Crystal, Space group, System, Method, Remark, Result, experimental value
ZnMgS₂, "Pnma, orthorhombic", -, r2SCAN+D3(BJ)-ATM, -, calculated smallest direct gap 3.319 eV, -
PbCuF₆, "P1̄, triclinic", "Au on the Cu site (Au_Cu), 1/4 substitution", DFT (r2SCAN), -, calculated widest gap near the Fermi level 0.771 eV; calculated gap between filled and empty levels 0.771 eV, -
(112̄0)-oriented Al₄PtRu₃ surface, "R3̄m, rhombohedral", 4.2 Å thick layer, DFT (r2SCAN), -, surface energy 2.52 J/m², -
BaBi2Al2O7, R32, "Cd substituting for Al, 25% Cd", r2SCAN+D3(BJ)-ATM, -, net spin moment of the cell 1 μB; largest spin moment on one atom 0.362 μB, -
Mo₃Ti₂Si₄, "P2₁/c, monoclinic", "Sb on the Si site (Sb_Si) (next to 4 Mo, 1 Si and 4 Ti), 1/16 substitution", DFT (r2SCAN), -, lattice constant a 6.627 Å; lattice constant b 6.668 Å; lattice constant c 6.466 Å; mean distance from the doped site to its 9 nearest neighbours 2.765 Å; change in volume per atom 2.030 %, -
NiMoO4, Cmcm, -, r2SCAN+rVV10, doubtful, hole mass (harmonic mean over directions) 2.234 m_e, -
Bi₂In₃Ba₂, -, "thin (100)-oriented layer, thickness: approx. 12 Å, indexing: ordered cell, substitution: Sb for outermost Bi", DFT (LDA), -, density of states within about 0.2 eV of the Fermi level 0.495 states/eV per atom, -
TaTe₂Se₂, "Pma2, orthorhombic", -, HLE17, -, density of states within about 0.4 eV of the Fermi level 0.311 states/eV per atom, -
Pb₈Se₃Te₅, "P2/m, monoclinic", -, hybrid DFT (HSE06), -, median energy of the optical transitions 2.622 eV, -
NbHf₆C₄N₃, "Cm, monoclinic", "neutral missing C atom (v_C) (site 3 of 4), cell size N_atoms = 42", DFT-PBEsol, -, density of states within about 0.4 eV of the Fermi level 0.237 states/eV per atom, -
TaFr₂SCl₅, "I4mm, tetragonal", -, hybrid DFT (HSE06), -, calculated widest gap near the Fermi level 3.475 eV; calculated gap between filled and empty levels 3.475 eV, -
C54 TiSi₂, "Fddd, orthorhombic", "Pd on the Si site (Pd_Si), 1/24 substitution", DFT (r2SCAN), -, lattice constant a 4.794 Å; lattice constant b 8.241 Å; lattice constant c 8.574 Å; mean distance from the doped site to its 10 nearest neighbours 2.676 Å; change in volume per atom 1.137 %, -
L1₂-ordered AgPt₃, -, "Nb on the Pt site (Nb_Pt), 1/24 substitution", hybrid DFT (HSE06), -, substitution energy -2.50 eV, -
Sn₃Pd₄LaBa₂, "P4̄m2, tetragonal", "neutral interstitial Sn (Snᵢ), cell size N_atoms = 30", r2SCAN+SOC, -, density of states within about 0.4 eV of the Fermi level 0.544 states/eV per atom, -
W₂Ta₂SSe₇, "Pm, monoclinic", "neutral Cu in an interstitial position (Cuᵢ), cell size N_atoms = 24", rVV10, -, density of states within about 0.4 eV of the Fermi level 0.421 states/eV per atom, -
(010)-oriented RhRu₅ surface, "Cm, monoclinic", 6.7 Å thick layer, DFT-PBEsol, -, density of states within about 0.2 eV of the Fermi level 1.364 states/eV per atom, -
(001)-oriented UB₁₂ surface, "Fm3̄m, cubic", 11.1 Å thick layer, HISS, -, work function 5.11 eV, UB12 (Fm-3m): work function = 2.89 eV (extrapolated to 0 K from linear high-temperature dependence)
Hg₃Cd₄Se₃Te₄, "Cm, monoclinic", -, rev-vdW-DF2, -, calculated gap between filled and empty levels 0.000 eV, -
ZnAgMn, "P4/nmm, tetragonal", -, DFT (r2SCAN), -, density of states within about 0.2 eV of the Fermi level 0.532 states/eV per atom, -
Ga3AlP3Sb, R3m, "(11-20) surface, 4.0 Å film", DFT (r2SCAN), -, electron affinity 3.62 eV, -
Ga₉Zn₂Ca₃, "C2/m, monoclinic", "In on the Ga site (In_Ga) (12-fold site), 1/18 substitution", hybrid DFT (HSE06), -, density of states within about 0.4 eV of the Fermi level 0.284 states/eV per atom, -
Sn₃HfO₈, "Cm, monoclinic", "neutral missing O atom (v_O) (site 8 of 8), vs. pure elements, 36 atoms/cell", OFR2, doubtful: it includes the strain energy of another functional's geometry, formation energy 4.88 eV, -
CaYAgS3, P21/m, -, MACE-MPA-0 (machine-learned potential), -, volume 22.6 Å³ per atom, -
AlKRbF₅, "Pmmm, orthorhombic", "Cl on the F site (Cl_F) (2-fold site), 1/20 substitution", LC-ωPBE, -, calculated widest gap near the Fermi level 12.81 eV; calculated gap between filled and empty levels 12.81 eV, -